Calculated properties

formula, space group, theory, result
Ca2OTe, "P4/nmm, no. 129", DFT-r2SCAN, lowest optical phonon at the zone centre (negative if imaginary) 61.65 cm⁻¹
MgZr3P, "Pm-3m, no. 221", MACE-MPA-0 (machine-learned potential), volume 24 Å³ per atom